First-principles data

| Compound | Case | Method | Remark | Result |
|---|---|---|---|---|
| H–Si(100)(2×1) with one Si–H bond per dimer atom | surface Si atom (bonded to 3 Si, and to O of the adsorbate; level with the adsorbate-free surface's top heavy atom) beside reacted acetone (turned into C3H7O (with H from the slab, on Si)), surface coverage 0.85 nm⁻² | r2SCAN ΔSCF on r2SCAN+rVV10 geometries | other products may be lower | BE(Si 2p3/2) relative to E_vac of the surface prior to adsorption (single-line experimental calibration) 104.67 eV; ΔBE(Si 2p3/2) vs. the substrate peak 0.82 eV; ΔBE_initial(Si 2p3/2) vs. substrate peak 0.45 eV; screening component of the substrate-referenced silicon 2p3/2 binding-energy shift 0.37 eV |
| polar orthorhombic (Pca21) ZrO2 with Ca on 3.12% of the cation sites and compensating vacancies on 1.56% of the O sites | (111) film at +3% biaxial strain, one quasi-random Zr31CaO63 cell, single domain, axis 1 the long one and 3 along the polarization as counted from fluorite | r2SCAN+rVV10 | not checked against measurements | elastic modulus C11 236 GPa; elastic modulus C22 353 GPa; elastic modulus C33 363 GPa; elastic modulus C23 109 GPa; elastic modulus C13 62 GPa; elastic modulus C12 83 GPa |